Calculated properties

Crystal & Space group & System & Method & Remark & Result \\
\hline
GeSi3 & P-4m2 & Co on Ge's site, an ordered alloy & r²SCAN with HSE06 band edges & less sure for a partly filled d or f shell; this method missed its lab check & transition level above valence band (+1/0) 0.22 eV; transition level below conduction band (+1/0) 0.71 eV; transition level above valence band (0/-1) 0.66 eV; transition level below conduction band (0/-1) 0.26 eV \\
Ag interstitial in a-W$_{4}$N & - & inserted into the largest voids, then relaxed, average over sites & PBEsol on r²SCAN geometries & not checked against measurements; a learned potential made the glass; the glass settled further at some sites & solution energy (against bulk Ag) 1.59 eV \\
Ga1 N1 & - & P interstitial, lowest-energy state along the hop path & DFT-PBEsol & not checked against measurements & lowest principal value of the elastic dipole (positive if it expands the crystal) (charge +3, Fermi level at the valence band top) 21.7 eV; middle principal value of the elastic dipole (positive if it expands the crystal) (charge +3, Fermi level at the valence band top) 21.7 eV; highest principal value of the elastic dipole (positive if it expands the crystal) (charge +3, Fermi level at the valence band top) 26.6 eV \\
the gas-phase oxidative addition Rh(acac)(cod) + SiH2Cl2 → RhH(SiHCl2)(acac)(cod) & - & acac: acetylacetonate, cod: 1,5-cyclooctadiene & transition-state theory with Eckart tunneling on PW6B95-D3(BJ)//ωB97X-D3(BJ) & the same calculation in ωB97M-V missed its lab check on rates; may be far slower at low pressure & log10 of the rate constant in cm³ molecule⁻¹ s⁻¹ (100 °C, high-pressure limit) -16.7; log10 of the rate constant in cm³ molecule⁻¹ s⁻¹ (200 °C, high-pressure limit) -16.5; log10 of the rate constant in cm³ molecule⁻¹ s⁻¹ (300 °C, high-pressure limit) -16.4; log10 of the rate constant in cm³ molecule⁻¹ s⁻¹ (400 °C, high-pressure limit) -16.3 \\
electron-induced heterolytic cleavage ZrCl$_{2}$Br$_{2}$ → ZrClBr$_{2}$⁺ + Cl⁻ in the gas phase & - & - & ωB97M-V//ωB97X-D3(BJ) & not checked against measurements & thermochemical threshold energy at 0 K 9.04 eV \\
EI fragmentation AsBr + e⁻ → Br⁺ + As + 2e⁻ in the gas phase & - & - & r²SCAN-D4//ωB97X-D3(BJ) & not checked against measurements & thermochemical threshold energy at 0 K 14.63 eV \\
wurtzite AlN with Ca on 8.33% of the cation sites and Hf on 8.33% of the cation sites & - & (0001) film at +1% biaxial strain, one quasi-random Al40Ca4Hf4N48 cell & r²SCAN+rVV10 & not checked against measurements & lattice constant a 3.235 Å; lattice constant c 5.002 Å \\
bare Cu(111) as against amorphous HfO$_{2}$ with 6.7 × 10¹⁴ OH/cm² & - & initial uptake of methoxo(methyl)bis(methylcyclopentadienyl)hafnium after the inhibitor butanethiol (100 Pa; a full layer wherever it stays), under 10 Pa of precursor & transition-state theory on rev-vdW-DF2//r²SCAN+rVV10 (no better than guessing on published processes) & this method missed its lab check on sticking probabilities; first steps on ideal surfaces, not a film's selectivity; one patch of a glass that a learned potential made; the limits are for a further step that takes 1 s or no time; this approach missed its lab check on selectivity; uptake on Cu(111) is rough; uptake on HfO2 is rough & lower limit of log10 of the uptake rate on Cu(111) over that on HfO2 (150 °C) -24.1; lower limit of log10 of the uptake rate on Cu(111) over that on HfO2 (250 °C) -21.5; upper limit of log10 of the uptake rate on Cu(111) over that on HfO2 (150 °C) -8.5; upper limit of log10 of the uptake rate on Cu(111) over that on HfO2 (250 °C) -6.6 \\